Simulation summary

We ran PBEsol on the band of the rock of CH3 bonded to N (the 3rd highest in wavenumber of 4 such; 5 modes per cell) at the reacting site after the step O-SiMe3* + SiH(NMe2)3 → O-SiH(NMe2)2* + SiMe3(NMe2) (earlier: SiMe3(NMe2) binds at O-H and loses NMe2 as HNMe2) on α-cristobalite SiO2(101) slab bearing 4.9 single silanols (≡Si-OH) per square nanometer of surface (cell area 1.6 nm²) (remark: not checked against measurements; the product may have lower forms; rough, from few k-points) and found that its infrared intensity per cell, sum of the two in-plane polarizations is 170 km/mol.